Computed values

| Formula | Symmetry | Theory | ρ [g/cc] | E_compound − E_competing phases [meV atom⁻¹] | Cohesive energy Ec [eV/atom] | DOS(EF) [per eV per atom] |
|---|---|---|---|---|---|---|
| Mg2HfV | P4/nmm | r²SCAN | 5.75 | 59 | 3.56 | 0.69 |